Computed values

α-Al2O3(0001) slab with a fluorinated surface holding 10.2 F per nm², ligand transfer F* + Hacac → acac* + HF, which hands acac to a top Al atom (originally bonded to 2 O and 2 F), 1.37 nm² cell
functional: HSE06-D3(BJ)//r2SCAN+rVV10
remark: r2SCAN+rVV10 missed its lab check on barriers; the starting site has a lower form
intrinsic activation energy (relative to the adsorbed reactant): 0.79 eV
energy of the transition state relative to the isolated reactants: -1.01 eV
ETS − E_products(ads): 0.69 eV

gas-phase dissociation Sc(OMe)2⁻ → Sc(OMe) + OCH3⁻
functional: ωB97M-V//ωB97X-D3(BJ)
remark: not checked against measurements
E_diss at 0 K: 3.69 eV

SiIN(CH3)2* → SiN(CH3)2* + I* on the Si-terminated C54-TiSi2(111) surface
functional: harmonic transition-state theory on rev-vdW-DF2
remark: this method missed its lab check on barriers
log10 k_fwd (s⁻¹) at 200 °C: 9.2
log10 k_fwd (s⁻¹) at 300 °C: 10.0
log10 k_fwd (s⁻¹) at 400 °C: 10.6
base-10 logarithm of the per-site reverse rate constant in s⁻¹ at 300 °C and unit coverages: 9.4

lone Ti atom on free-standing graphene with a triangular tetravacancy (central C and its three neighbours missing) singly H-terminated at its 6 rim sites
functional: rev-vdW-DF2 on r2SCAN+rVV10 geometries
remark: not checked against measurements; leaving the opening costs more
Eb for penetration through the sheet, from the landing site: 0.19 eV
permeation barrier across the sheet, referenced to the lowest-energy site: 0.19 eV

clean Ru(0001) surface, reaction Hf(NMe2)4 → C8H23HfN4* + H* (by C-H scission; Hf(NMe2)4 = tetrakis(dimethylamido)hafnium) at a full inhibitor layer of chlorotrimethylsilane (bound by SiMe3Cl → SiC3H8Cl* + ½ H2; 1.9 per nm²), less one molecule per cell,, 1.57 nm² cell, gas at 10 Pa
functional: transition-state theory on rev-vdW-DF2//r2SCAN+rVV10
remark: not checked against measurements; the inhibitors move aside, over an unknown barrier; the reference layer relaxed to a lower form; with estimated vibrations
log10 of the net rate per site in s⁻¹ at 150 °C, ignoring competing reactions: 4.1
log10 of the net rate per site in s⁻¹ at 250 °C, ignoring competing reactions: 4.1
log10 of the net rate per site in s⁻¹ at 350 °C, ignoring competing reactions: 4.0

wurtzite ZnO [P63mc], As on O's site, charge 0, spin 1/2, about Cs symmetry, nucleus: O with 4 Zn at 1.96 to 1.98 Å, 3.32 Å from the atom with the most spin, mean of 2 alike
functional: PBEsol on HSE06 geometries
a_iso(¹⁷O): -10.3 MHz
electron–nuclear dipolar coupling constant T for ¹⁷O (A∥ = A_iso + 2T): -5.14 MHz
e²qQ/h for ¹⁷O: -0.91 MHz
net unpaired spin inside the atomic Voronoi polyhedron: 0.033 electrons

splitting of an adsorbed Si2 molecule into 2 Si adatoms on Mo(321)
functional: harmonic transition-state theory on RPBE//rev-vdW-DF2
base-10 logarithm of the per-site reverse rate constant in s⁻¹ at 300 °C and unit coverages: 8.4

Ni in place of Si at the Σ = 5 (310) symmetric tilt grain boundary (tilt axis [001]) in fluorite NiSi2, substituting on the most open Si site, one antisite atom per 0.92 nm²
functional: DFT (r2SCAN)
remark: not checked against measurements
energy of the segregated solute minus that of the solute on a substitutional site in bulk NiSi2: 0.55 eV

monoclinic hafnium(IV) oxide, substitutional C impurity at the O site, charge +1, spin 1/2, on the O site with 3 Hf at a mean 2.08 Å, about C1 symmetry, nucleus: Hf with 7 O at 2.05 to 2.24 Å, 3.03 Å from the atom with the most spin
functional: PBEsol on HSE06 geometries
remark: the isotropic part lacks core polarization
¹⁷⁷Hf isotropic hyperfine parameter a_iso: 11.9 MHz
¹⁷⁷Hf anisotropic hyperfine parameter b (A∥ = a + 2b): 1.02 MHz

dimerized Si(100) (2×1) with a monolayer of H, one on each dimer atom, C atom (in C10H10Ni; bonded to H, 2 C and Ni; one of 8 alike) of reacted NiCp2 (inserted into a surface Si-Si bond), coverage 0.85 per nm²
functional: PBEsol ΔSCF on r2SCAN+rVV10 geometries
remark: not checked against measurements; other products may be lower
C 1s CLS relative to C coordinated to 4 H in an isolated CH4 molecule: -1.55 eV

an isolated pair of neutral Rh and Re atoms, lowest electronic state found, relative to the separate atoms
functional: scalar-relativistic Hartree-Fock
remark: not checked against measurements
interaction energy at a separation of 0.9 Å: 395.0 eV
interaction energy at a separation of 1 Å: 236.8 eV

orthorhombic Ca2Hg [Pnma], r2SCAN structure, axes b < a < c
functional: r2SCAN + Boltzmann transport with a constant mean free path
remark: this method missed its lab check; so anisotropic that a polycrystal's value can lie far from the mean
normal Hall coefficient at 295 K (low field along a, negative for n-type conduction): -7.59 ×10⁻¹⁰ m³/C
ordinary RH (B ∥ b, B → 0, 295 K): -11.3 ×10⁻¹⁰ m³/C
RH (ordinary, B → 0, B ∥ c, T = 295 K, negative if electron-like): -7.10 ×10⁻¹⁰ m³/C
orientation-averaged normal Hall coefficient at 295 K (low field, negative for n-type conduction): -8.66 ×10⁻¹⁰ m³/C

non-crystalline In–Ga–Zn oxide with [In]:[Ga]:[Zn] = 2:1:1, O atom (bonded to 1 Ga and 2 Zn at 1.84 to 1.89 Å), defect-free, quenched sample 6
functional: LAK on r2SCAN geometries
remark: such values missed their lab check; a learned potential made the glass
NQCC C_Q for ¹⁷O: 5.32 MHz

[Ru(NH3)5(OH)]²⁺(aq), octahedral, doublet
functional: ωB97M-V/SMD//B3LYP-D4 with no outer waters
intrinsic atomic orbital (IAO) charge of the Ru atom: 1.20 e
⟨q_IAO(NH3)⟩ per ligand: 0.26 e
hydroxide ligand IAO charge: -0.52 e
net atomic charge of the most positive H from IAO population analysis: 0.376 e
atomic spin population of ruthenium: 0.91

BBr2⁺ + SH + 2e⁻ channel in electron ionization of gas-phase BBr2(SH)
functional: r2SCAN-D4//ωB97X-D3(BJ)
remark: not checked against measurements
0 K thermochemical limit for the reaction: 11.51 eV

aqueous [NbO(C5H7O2)(OH)2(H2O)], octahedral, singlet, ligand bound by 2 carbonyl O; ligand, in any protonation state: acetylacetonate
functional: ωB97M-V/SMD//B3LYP-D4 with 12 explicit outer waters
total intrinsic atomic orbital (IAO) charge on the outer waters: 0.01 e